Computed values

| crystal | space group | system | functional | remark | formation energy [eV/atom] |
|---|---|---|---|---|---|
| CaRu<sub>2</sub>S<sub>6</sub> | P-31m, trigonal | - | PBEsol | - | -0.7 |
| Rb6TeSe5 | P31m | - | SevenNet-0+D3(BJ) (machine-learned potential) | doubtful: it relaxed to a cell whose proportions differ from the given one's by over 8% | -1.0 |
| LiLuSTe | P3m1, trigonal | - | r2SCAN | - | -1.8 |
| PtPd<sub>5</sub>GeSi<sub>2</sub> | Amm2, orthorhombic | - | LDA | doubtful: it includes the strain energy of another functional's geometry | -0.6 |
| TiV<sub>2</sub>Mo | Fm-3m, cubic | - | PET-MAD-S 1.6 (machine-learned potential) | - | -0.1 |
| Ta<sub>4</sub>SeS<sub>11</sub> | Pm, monoclinic | - | vdW-DF-C09 | doubtful: it includes the strain energy of another functional's geometry | -1.2 |
| ZrNi<sub>6</sub>Si<sub>4</sub> | P-6m2, hexagonal | - | AM05 | doubtful: it includes the strain energy of another functional's geometry | -0.8 |
| B<sub>4</sub>AlSb<sub>2</sub>PAs<sub>2</sub> | Imm2, orthorhombic | - | PBEsol | - | 0.1 |
| Bi<sub>2</sub>Sb<sub>4</sub>SeTe<sub>8</sub> | Cm, monoclinic | - | PET-OMat-S+D3(BJ) (machine-learned potential) | - | -0.2 |
| Ta<sub>5</sub>Tl<sub>3</sub> | Cmmm, orthorhombic | - | PET-OMat-S (machine-learned potential) | - | 0.5 |
| CsRbNbVN<sub>4</sub> | F-43m, cubic | - | BEEF-vdW | - | -0.8 |
| Ru<sub>2</sub>CoCuAl<sub>4</sub> | P4mm, tetragonal | - | r2SCAN | doubtful: it includes the strain energy of another functional's geometry | -0.6 |
| GeSi2 | P21/m | - | SevenNet-0 (machine-learned potential) | - | 0.0 |
| ScAlGa<sub>2</sub>Nb<sub>4</sub>O<sub>16</sub> | P1, triclinic | - | PBEsol | - | -2.7 |
| TaRuRhGa | I-4m2 | - | AM05 | doubtful: it includes the strain energy of another functional's geometry | -0.6 |
| BaGe<sub>7</sub>As<sub>6</sub>P<sub>6</sub> | P-1, triclinic | - | SCAN+rVV10 | doubtful: it includes the strain energy of another functional's geometry | -0.2 |
| Hf<sub>4</sub>SnSe<sub>9</sub>Te | Cm, monoclinic | 2D form, 1L nanosheet | rVV10 | - | -0.9 |
| Ta<sub>4</sub>Nb<sub>2</sub>MoWCo<sub>4</sub> | Amm2, orthorhombic | - | optPBE-vdW | doubtful: it includes the strain energy of another functional's geometry | -0.2 |
| LuScCu<sub>2</sub>O<sub>2</sub>SeS | Imm2, orthorhombic | - | PBEsol | - | -1.9 |
| Sc<sub>2</sub>InN<sub>3</sub> | Cmcm, orthorhombic | - | PET-OMAD-S+D3(BJ) (machine-learned potential) | - | -1.4 |
| Nb2PdSi2 | P4/mbm | - | r²SCAN+SOC | doubtful: it includes the strain energy of another functional's geometry | -0.6 |
| ZrNi2Si | P63/mmc | - | r2SCAN | - | -0.8 |
| Co<sub>8</sub>B<sub>3</sub>C | C2/m, monoclinic | - | PBEsol | doubtful: the cell's symmetry or starting geometry may have kept it from a lower structure | 0.0 |
| BiGa<sub>2</sub>AlN<sub>4</sub> | Ama2, orthorhombic | - | MACE-MPA-0 (machine-learned potential) | - | -0.3 |
| Nb<sub>2</sub>Ni<sub>2</sub>GeSi | Pmc2<sub>1</sub>, orthorhombic | - | r2SCAN | - | -0.6 |
| Y<sub>3</sub>GeTe<sub>2</sub> | Immm, orthorhombic | - | r²SCAN+SOC | doubtful: it includes the strain energy of another functional's geometry | -1.5 |
| AgCuNiSn | R-3m | - | HSE06 | doubtful: it includes the strain energy of another functional's geometry | 0.0 |
| WGaSe<sub>4</sub> | C2/m, monoclinic | - | SG4 | - | -0.3 |
| Sc<sub>6</sub>GeTe<sub>3</sub>S<sub>2</sub> | C2, monoclinic | - | r²SCAN+SOC | doubtful: it includes the strain energy of another functional's geometry | -1.5 |
| TaNb7P8 | Cmm2 | - | MACE-MPA-0 (machine-learned potential) | - | -1.0 |
| TiIrPt | P6<sub>3</sub>/mmc, hexagonal | - | vdW-DF3-opt2 | doubtful: it includes the strain energy of another functional's geometry | -0.8 |
| Y4HfRh5 | P4/mmm | - | MACE-MPA-0 (machine-learned potential) | - | -0.9 |